RPBE run on Cl diffusion along the Σ3(111)[1-10] symmetric tilt GB in fcc Rh (remark: the same calculation in r2SCAN missed its lab check) finished: vacancy-mediated migration barrier of substitutional Cl on Rh sites along [1-10], as an Cl–vacancy pair = 1.86 eV, vacancy-mediated migration barrier of substitutional Cl on Rh sites along [11-2], as an Cl–vacancy pair = 1.86 eV, activation energy for migration of the Cl interstitial or interstitialcy along [1-10] = 1.13 eV, activation energy for migration of the Cl interstitial or interstitialcy along [11-2] = 1.13 eV